First-principles data

r2SCAN run on trigonal Cr₆C₂N(0001) surface (space group P3̄1m), top layer half a plane of N, then 2 Cr finished: work function φ = 4.96 eV
r2SCAN run on orthorhombic W₃Ta₄Ti(011) surface (space group Pmmm), top layer TaW, then TaW and TaW finished: work function φ = 3.96 eV
r2SCAN run on tetragonal InCu₂Y₂(100) surface (space group P4/mbm), top layer Y, then Cu finished: work function φ = 3.10 eV
r2SCAN run on orthorhombic Pd₂Y₃Si₃(010) surface (space group Cmcm), top layer 2 Y, then 2 Si finished: work function φ = 3.27 eV